First-principles data

HSE06 predicts that a neutral S monovacancy (site 4 of 4) in a sheet of Hf3PtS8 (supercell size: 36 atoms) has a calculated widest gap near the Fermi level of 2.076 eV and a calculated gap between filled and empty levels of 2.076 eV.
r2SCAN+D3(BJ) predicts that the (001) surface of CaTiF6 (Fm-3m) (16.5 Å film) has an electron affinity of 4.66 eV.
MS-PBEl predicts that neutral antisite Ni on the Cu sublattice (next to 8 Al, 3 Cu and 3 Ni) in CoNi2Cu3Al6 (Cmmm, No. 65) (relative to the pure elements, supercell of 24 atoms) (remark: doubtful: it includes the strain energy of another functional's geometry) has a defect formation energy of -0.85 eV.
r2SCAN+D4 predicts that a neutral Al monovacancy (next to 4 P) in ordered AlP0.75As0.25 (Pmm2, No. 25) (supercell size: 32 atoms) has a net spin moment of the cell of 3 μB and a largest spin moment on one atom of 0.392 μB.
rVV10 gives a neutral I monovacancy in AuI (C2/m, No. 12) (32-atom simulation cell, I-rich chemical potentials) a defect formation energy of 2.05 eV.
PBEsol predicts that a neutral Al monovacancy (site 2 of 2) in Ti8Al4C3N (P2/m, No. 10) (supercell size: 32 atoms) has a density of states within about 0.4 eV of the Fermi level of 0.519 states/eV per atom.
rSCAN gives substitutional Bi on the Ca site in Ca2Al2O5 (Ima2, No. 46) (1 in every 8 substituted) a net spin moment of the cell of 1 μB and a largest spin moment on one atom of 0.421 μB.
HSE06 predicts that the AlB3N4 (11-20) surface (R3m, No. 160) (film 5.4 angstroms in thickness) has an ionization energy of 6.29 eV.
optB88-vdW predicts that substitutional Ge on the Si site in CaRh2Si2 (I4/mmm, No. 139) (1 in every 10 substituted) (remark: doubtful: it includes the strain energy of another functional's geometry) has a substitution energy of 0.48 eV.
MACE-MPA-0 (machine-learned potential) predicts that ScPdP (Pnma, No. 62) has an energy of formation of -1.24 eV/atom.
r2SCAN+D3(BJ) predicts that Re substituting for In (site 1 of 2) in epsilon-InSe (P-6m2) (6.25% Re) (remark: doubtful) has a net spin moment of the cell of 0.000 μB and a largest spin moment on one atom of 0.000 μB.
WC predicts that a slab cut parallel to the (100) plane of LaIr2Al2 (thickness: approx. 8 Å, indexing: ordered cell, substitution: In for outermost Al) has a density of states within about 0.2 eV of the Fermi level of 0.477 states/eV per atom.
WC predicts that a neutral Ge monovacancy in Ta2Mn3Ge (R-3m, No. 166) (relative to the pure elements, supercell of 24 atoms) (remark: doubtful: it includes the strain energy of another functional's geometry) has a defect formation energy of 4.17 eV.
r²SCAN gives MgGe2O3 (C2/m, No. 12) a mean electron mass of 0.86 m_e.
SevenNet-l3i5 (machine-learned potential) gives Pt6Zn2Pb3Sb (Pm, No. 6) (remark: doubtful: it relaxed to a cell whose proportions differ from the given one's by over 8%) an energy of formation of -0.32 eV/atom.
r2SCAN+rVV10 predicts that substitutional Ag on the Ca site in CaPbHf2O6 (Imm2, No. 44) (1 in every 4 substituted) (remark: doubtful) has a net spin moment of the cell of 0.186 μB and a largest spin moment on one atom of 0.019 μB.